First-principles data

## single W impurity in carbon-doped silicon oxide (SiCOH) with 25% CH₂ bridging, charge +1, mean over cells
PBEsol on r²SCAN geometries results
remark: not checked against measurements; the glass is a bond-switching model; an electronic state is unsure; a lower path may be missing; charge or spin leaves the guest in some cells; a saddle is unconfirmed
barrier to diffuse 10 Å from its lowest-energy site: 4.57 eV

## an extra Au atom in organosilicate glass (SiCOH) with one methyl group to each Si, charge 0, mean over cells
r²SCAN+rVV10 on r²SCAN geometries results
remark: not checked against measurements; the glass is a bond-switching model; a saddle is unconfirmed; a lower path may be missing
barrier to diffuse 10 Å from its lowest-energy site: 1.19 eV

## additional molybdenum atom in the amorphous Hf₂Si₂O₅N₂ matrix, charge 0, mean over cells
HSE06 on r²SCAN geometries results
remark: not checked against measurements; a learned potential made the glass
barrier to diffuse 10 Å from its lowest-energy site: 2.59 eV

## additional iridium atom in the amorphous AlN matrix, charge +1, mean over cells
DFT-r2SCAN results
remark: not checked against measurements; a learned potential made the glass; a lower path may be missing; an electronic state is unsure
barrier to diffuse 10 Å from its lowest-energy site: 3.60 eV

## additional ruthenium atom in the amorphous MgAl₂O₄ matrix, charge 0, mean over cells
HSE06 on r²SCAN geometries results
remark: not checked against measurements; a learned potential made the glass; an electronic state is unsure
barrier to diffuse 10 Å from its lowest-energy site: 3.09 eV

## an extra Ti atom in amorphous Al2O3, charge 0, mean over cells
PBEsol on r²SCAN geometries results
remark: not checked against measurements; a learned potential made the glass; charge or spin leaves the guest in some cells; a lower path may be missing
barrier to diffuse 10 Å from its lowest-energy site: 2.62 eV

## additional lithium atom in the amorphous GeS₂ matrix, charge 0, mean over cells
DD-PBE0 on r²SCAN geometries results
remark: not checked against measurements; a learned potential made the glass; charge or spin leaves the guest in some cells; the guest binds to a flaw of the glass in some cells; the glass settles at the lowest site, which raises the barrier
barrier to diffuse 10 Å from its lowest-energy site: 0.62 eV

## additional sodium atom in the amorphous HfO₂ matrix, charge +1, mean over cells
DD-PBE0 on r²SCAN geometries results
remark: not checked against measurements; a learned potential made the glass; a lower path may be missing
barrier to diffuse 10 Å from its lowest-energy site: 2.76 eV

## interstitial Nb atom in amorphous hydrogenated silicon nitride, a-SiN:H, containing 20 at.% H, charge 0, mean over cells
DD-PBE0 on r²SCAN geometries results
remark: not checked against measurements; the glass is a bond-switching model; a lower path may be missing
barrier to diffuse 10 Å from its lowest-energy site: 3.91 eV

## an extra Co atom in amorphous ZrSiO4, charge +2, mean over cells
DFT-r2SCAN results
remark: not checked against measurements; a learned potential made the glass
barrier to diffuse 10 Å from its lowest-energy site: 1.79 eV

## an extra Ir atom in amorphous SiO2 of ordinary density, built by bond switching, charge 0, mean over cells
r²SCAN+rVV10 on r²SCAN geometries results
remark: not checked against measurements; the glass is a bond-switching model
barrier to diffuse 10 Å from its lowest-energy site: 2.22 eV

## an extra Ni atom in amorphous GeSe, charge 0, mean over cells
DD-PBE0 on r²SCAN geometries results
remark: not checked against measurements; a learned potential made the glass
barrier to diffuse 10 Å from its lowest-energy site: 1.24 eV

## an extra Zn atom in amorphous ZrSiO4, charge +2, mean over cells
PBEsol on r²SCAN geometries results
remark: not checked against measurements; a learned potential made the glass
barrier to diffuse 10 Å from its lowest-energy site: 1.61 eV

## additional tungsten atom in the amorphous GeSe matrix, charge +1, mean over cells
PBEsol on r²SCAN geometries results
remark: not checked against measurements; a learned potential made the glass; a saddle is unconfirmed; a lower path may be missing
barrier to diffuse 10 Å from its lowest-energy site: 3.82 eV

## single Ti atom inserted into an amorphous SiCN:H network with 39 at.% H, charge +1, mean over cells
DD-PBE0 on r²SCAN geometries results
remark: not checked against measurements; the glass is a bond-switching model; an electronic state is unsure; a lower path may be missing; a saddle is unconfirmed
barrier to diffuse 10 Å from its lowest-energy site: 3.55 eV

## extra Rh atom in amorphous sp²-bonded BN, charge 0, mean over cells
r²SCAN+rVV10 on r²SCAN geometries results
remark: not checked against measurements; the glass is a bond-switching model; the guest binds to a flaw of the glass in some cells; may be too low, as a lower state was found
barrier to diffuse 10 Å from its lowest-energy site: 1.77 eV

## additional ruthenium atom in the amorphous TeO₂ matrix, charge 0, mean over cells
DFT-r2SCAN results
remark: not checked against measurements; a learned potential made the glass; a lower path may be missing
barrier to diffuse 10 Å from its lowest-energy site: 2.91 eV

## an extra Co atom in organosilicate glass (SiCOH) with CH2 as a quarter of its bridges, charge 0, mean over cells
HSE06 on r²SCAN geometries results
remark: not checked against measurements; the glass is a bond-switching model; an electronic state is unsure; charge or spin leaves the guest in some cells
barrier to diffuse 10 Å from its lowest-energy site: 2.17 eV

## additional nickel atom in the amorphous HfAl₂O₅ matrix, charge 0, mean over cells
HSE06 on r²SCAN geometries results
remark: not checked against measurements; a learned potential made the glass; an electronic state is unsure
barrier to diffuse 10 Å from its lowest-energy site: 1.92 eV

## extra tin atom in amorphous SiO₂ with an OH content of one group per six Si atoms, charge 0, mean over cells
PBEsol on r²SCAN geometries results
remark: not checked against measurements; the glass is a bond-switching model; a lower path may be missing
barrier to diffuse 10 Å from its lowest-energy site: 2.32 eV

## additional rhodium atom in the amorphous As₂Se₃ matrix, charge +1, mean over cells
HSE06 on r²SCAN geometries results
remark: the same calculation in r2SCAN missed its lab check; a learned potential made the glass; the guest binds to a flaw of the glass in some cells; a lower path may be missing
barrier to diffuse 10 Å from its lowest-energy site: 1.91 eV

## an extra Rh atom in phosphosilicate glass with one P to eight Si, charge +1, mean over cells
DFT-r2SCAN results
remark: not checked against measurements; the glass is a bond-switching model
barrier to diffuse 10 Å from its lowest-energy site: 1.23 eV

## an extra Mn atom in amorphous Si2N2O, charge +1, mean over cells
DFT-r2SCAN results
remark: not checked against measurements; a learned potential made the glass; the guest binds to a flaw of the glass in some cells; may be too low, as a lower state was found; a lower path may be missing
barrier to diffuse 10 Å from its lowest-energy site: 2.04 eV

## an extra Mg atom in amorphous Ta3N5, charge +2, mean over cells
DD-PBE0 on r²SCAN geometries results
remark: not checked against measurements; a learned potential made the glass
barrier to diffuse 10 Å from its lowest-energy site: 3.18 eV